Simulation summary

When MgSe (Cmc21) is calculated with r²SCAN, the calculated bandgap energy is 2.76 eV. As measured, MgSe (zinc blende, F-43m) has a band gap of 4.05 eV (300 K). When CsPb14GdS16 (P4/mmm) is calculated with HSE, the calculated bandgap energy is 1.00 eV. When a Cu3VSe4(120) slab (Pmn21) is calculated with r²SCAN, the surface energy is 0.33 J m⁻². We ran r²SCAN on a BeS(11-20) slab (R3m) and found that its ionization potential is 6.82 eV. We ran r²SCAN on an Y5Cu4Sb3(01-12) slab (P-3m1) and found that its surface energy is 0.92 J m⁻². We ran GGA-PBEsol on CaY6ThC10 (Pm) and found that its crystallographic density D_x is 5.36 g/cm3, its energy relative to competing phases is 35 meV per atom and its DOS at the Fermi level is 0.36 per eV per atom. When RaBa3SrO(O2)4 (I4mm) is calculated with r²SCAN, the cell volume per atom is 17.1 Å^3/atom. We ran r²SCAN on the (0001) surface of WRuB4 (P-6m2) (slab: large) and found that its energy of adsorption of H2O (r²SCAN meta-GGA) is -1.66 eV, its energy of adsorption of NH3 (r²SCAN meta-GGA) is -2.52 eV and its r2SCAN adsorption energy difference (H2O minus NH3) is 0.87 eV.